Computed values

Calculations on Hf2C (P-3m1) with SOGGA yield a density of states N(E) averaged over approximately E_F ± 0.4 eV of 0.702 states/eV per atom. Calculations on Hf2CSe (R3m) with DFT (PBEsol) yield a density of states N(E) averaged over approximately E_F ± 0.4 eV of 0.146 states/eV per atom. With DFT (r2SCAN), we obtain for Lu3PbC (Pm-3m) a density of states N(E) averaged over approximately E_F ± 0.4 eV of 0.399 states/eV per atom. Calculations on CdInBiSe (R3m) with DFT (r2SCAN) yield a density of states N(E) averaged over approximately E_F ± 0.4 eV of 0.066 states/eV per atom. With DFT (PBEsol), we obtain for TaNi4Zn (F-43m) a density of states N(E) averaged over approximately E_F ± 0.4 eV of 0.787 states/eV per atom, a Voigt–Reuss–Hill shear modulus of 98.03 GPa, an E_VRH of 256.6 GPa, a single-crystal elastic constant C11 of 320.9 GPa, a single-crystal elastic constant C12 of 174.5 GPa and a single-crystal elastic constant C44 of 119.2 GPa. With DFT (PBEsol), we obtain for Cr2TiSe4 (C2/m) a density of states N(E) averaged over approximately E_F ± 0.4 eV of 0.573 states/eV per atom, a spin polarization near the Fermi level of 28.45 % and a maximum atom-resolved spin moment of 2.892 μ_B. Calculations on Zr4Ag (I4/mmm) with DFT (LDA) yield a density of states N(E) averaged over approximately E_F ± 0.4 eV of 1.025 states/eV per atom. With rMS-RPBEl, we obtain for Pt3Mg2In (P4/mmm) a density of states N(E) averaged over approximately E_F ± 0.4 eV of 0.282 states/eV per atom. With optB88-vdW, we obtain for Hf2ZrTaW4Si4 (Amm2) (1 + 1 superlattice) a density of states N(E) averaged over approximately E_F ± 0.4 eV of 0.671 states/eV per atom. Calculations on ordered CaCoSn0.5Si0.5 (P21/m) (2 + 2 superlattice) with DFT (PBEsol) yield a density of states N(E) averaged over approximately E_F ± 0.4 eV of 0.775 states/eV per atom. With DFT (r2SCAN), we obtain for MoCoRhGa (P4/nmm) (1 + 1 superlattice) a density of states N(E) averaged over approximately E_F ± 0.4 eV of 0.525 states/eV per atom, a spin polarization near the Fermi level of 25.36 % and a maximum atom-resolved spin moment of 1.069 μ_B. Calculations on FeCo2Ni2 (P4/m) (1 + 1 superlattice) with AM05+SOC yield a density of states N(E) averaged over approximately E_F ± 0.4 eV of 1.079 states/eV per atom, a maximum atom-resolved spin moment of 2.640 μ_B and a maximum absolute m_orb over all atomic sites of 0.075 μ_B. Calculations on CsCl-type IrAl with LDA+SOC yield a density of states N(E) averaged over approximately E_F ± 0.4 eV of 0.359 states/eV per atom. Calculations on ordered Ta0.5Nb0.5Cr2 (F-43m) with OFR2 yield a density of states N(E) averaged over approximately E_F ± 0.4 eV of 1.043 states/eV per atom. With DFT (r2SCAN), we obtain for Pd4AgAuSn2 (P4/nmm) (2 + 2 superlattice) a density of states N(E) averaged over approximately E_F ± 0.4 eV of 0.383 states/eV per atom. With DFT (r2SCAN), we obtain for Zr2Al (Cmcm) a density of states N(E) averaged over approximately E_F ± 0.4 eV of 0.848 states/eV per atom. Calculations on orthorhombic PtSi with vdW-DF-cx yield a density of states N(E) averaged over approximately E_F ± 0.4 eV of 0.247 states/eV per atom. With TM, we obtain for BaAg2SbAs (I4mm) (1 + 1 superlattice) a density of states N(E) averaged over approximately E_F ± 0.4 eV of 0.380 states/eV per atom. Calculations on Fe3CoAl4 (P4/mmm) with DFT (PBEsol) yield a density of states N(E) averaged over approximately E_F ± 0.4 eV of 0.963 states/eV per atom, a spin polarization near the Fermi level of -49.76 % and a maximum atom-resolved spin moment of 0.718 μ_B. Calculations on ordered Hf2Zr0.5Ti0.5N (Cmmm) (1 + 1 superlattice) with HISS yield a density of states N(E) averaged over approximately E_F ± 0.4 eV of 0.381 states/eV per atom. Calculations on Cr3Mo3Ge2 (R-3) (2 + 2 superlattice) with DFT (LDA) yield a density of states N(E) averaged over approximately E_F ± 0.4 eV of 0.681 states/eV per atom. Calculations on Hf2NiCu3AlGa (P3m1) (3 + 3 superlattice) with DFT (r2SCAN) yield a density of states N(E) averaged over approximately E_F ± 0.4 eV of 0.404 states/eV per atom. Calculations on NiSi2 (Fm-3m) with hybrid DFT (HSE06) yield a density of states N(E) averaged over approximately E_F ± 0.4 eV of 0.236 states/eV per atom, a Voigt–Reuss–Hill shear modulus of 52.99 GPa, an E_VRH of 143.2 GPa, a single-crystal elastic constant C11 of 195.5 GPa, a single-crystal elastic constant C12 of 142.4 GPa and a single-crystal elastic constant C44 of 83.86 GPa. Calculations on Cu3Ag3Al2 (Pmm2) (1 + 1 superlattice) with DFT (r2SCAN) yield a density of states N(E) averaged over approximately E_F ± 0.4 eV of 0.299 states/eV per atom.